{"compound": "ordered Sn0.4Si0.1Ge0.5", "space_group": "R3m", "system": "at p = 1 GPa", "method": "PBEsol", "lowest zone-centre optic mode frequency (negative when imaginary) [cm-1]": 27.40}
{"compound": "δ-WC", "system": "-3% equibiaxial strain in (11-20)", "measured": "unstrained WC (hP2, P-6m2): a = 2.91 Å; unstrained WC (hexagonal, P-6m2): density 15.5 g/cm³", "method": "r2SCAN", "lattice parameter a [Å]": 2.861, "cell length c [Å]": 2.751, "theoretical density [g/cm³]": 16.28, "mean nearest-neighbour (NN) spacing [Å]": 2.148, "shortest C–neighbor distance in the first coordination shell [Å]": 2.148, "maximum distance from C to its first-shell neighbors [Å]": 2.175}
{"compound": "ordered MgSe0.25Te0.75", "space_group": "Cmmm", "method": "PET-OMAD-S (machine-learned potential)", "G_H [GPa]": 32.10, "modulus of elasticity (Hill average) [GPa]": 79.79, "Poisson's ratio (Voigt–Reuss–Hill average)": 0.243, "polycrystalline longitudinal sound velocity [km/s]": 4.452, "isotropic aggregate V_S [km/s]": 2.595, "Debye characteristic temperature from elastic data [K]": 295.7}
{"compound": "MgCd3Hg2S6", "space_group": "P3m1", "system": "ε_[11-20] = +1.6%, uniaxial", "method": "PBEsol", "strain-induced change in total energy [meV atom⁻¹]": 0.927, "uniaxial stress (tension positive) [GPa]": 0.759}
{"compound": "Nb4Pt", "space_group": "I4/m", "method": "r2SCAN", "heat of formation [eV atom⁻¹]": -0.3}
{"compound": "Ca2ZnSnN", "space_group": "P4/mmm", "system": "on the lattice of Ca2MgSnN", "method": "HSE06", "DOS within ~0.2 eV of E_F [states/eV per atom]": 0.423}
{"compound": "NbAu", "space_group": "Pmma", "system": "lattice fixed to that of NbPt", "method": "PBEsol", "DOS within ~0.2 eV of E_F [states/eV per atom]": 0.679, "average v_F [10⁵ m/s]": 4.707, "ħω_p (directional average) [eV]": 5.424, "directionally averaged resistivity–mean free path product [10⁻¹⁶ Ω m²]": 9.242}
{"compound": "Te", "space_group": "P3121", "system": "ε_[0001] = +0.5%, uniaxial", "method": "PBEsol+D3", "remark": "doubtful: it relaxed to a cell whose proportions differ from the given one's by over 8%", "strain-induced change in total energy [meV atom⁻¹]": 0.183, "uniaxial stress (tension positive) [GPa]": 0.276}
{"compound": "Rb2KI3", "space_group": "P-3m1", "method": "PET-MAD-S 1.6 (machine-learned potential)", "G_H [GPa]": 6.44, "modulus of elasticity (Hill average) [GPa]": 16.08, "elastic tensor component C11 [GPa]": 18.69, "elastic tensor component C12 [GPa]": 4.92, "elastic tensor component C13 [GPa]": 8.20, "elastic tensor component C33 [GPa]": 16.06}
{"compound": "RbLi2InCl6", "space_group": "R-3", "method": "PBEsol", "G_H [GPa]": 8.34, "modulus of elasticity (Hill average) [GPa]": 21.34, "elastic tensor component C11 [GPa]": 35.93, "elastic tensor component C12 [GPa]": 11.45, "elastic tensor component C13 [GPa]": 7.23, "elastic tensor component C33 [GPa]": 25.09}
{"compound": "Sn3Ge2SiN8", "space_group": "R3m", "system": "at p = 1.5 GPa", "method": "LDA", "calculated bandgap energy [eV]": 0.9}
{"compound": "FeCd2Ag", "space_group": "P4/mmm", "system": "+2% equibiaxial strain in (001)", "method": "PBEsol", "lattice parameter a [Å]": 2.925, "cell length c [Å]": 7.835, "theoretical density [g/cm³]": 9.626, "mean nearest-neighbour (NN) spacing [Å]": 2.808, "shortest Ag–neighbor distance in the first coordination shell [Å]": 2.925, "maximum distance from Ag to its first-shell neighbors [Å]": 2.931}
{"compound": "MgSb4O8", "space_group": "P-1", "method": "r2SCAN", "remark": "without LO-TO splitting", "ω_max(Γ) [cm-1]": 649}
{"compound": "Nb4ZnSiC2", "space_group": "P-6m2", "method": "SevenNet-0 (machine-learned potential)", "lowest zone-centre optic mode frequency (negative when imaginary) [cm-1]": 63.18}
{"compound": "GeSn6C", "space_group": "P3m1", "system": "+1.2% equibiaxial strain in (0001)", "method": "HSE06", "calculated bandgap energy [eV]": 0.0}
{"compound": "ordered Ga0.5Al0.5N", "space_group": "R3m", "method": "GW (G₀W₀@r2SCAN)", "calculated lowest direct bandgap [eV]": 4.353}